amorphous InGaZnO4, O atom (bonded to 1 In, 1 Ga and 1 Zn; 2.80 Å from the defect) at an O vacancy holding one H (charge -1; as H on metal; the missing O was bonded to 1 In, 1 Ga and 1 Zn; nearest metals Ga at 1.4 Å, In at 1.7 Å, Zn at 2.2 Å, Zn at 3.3 Å and In at 3.5 Å) by r²SCAN (remark: such values missed their lab check; a learned potential made the glass; metals trap two of the electrons, and in HSE06 such forms are almost never as stable as charge +1) → ¹⁷O C_Q 4.83 MHz, quadrupolar asymmetry 0.72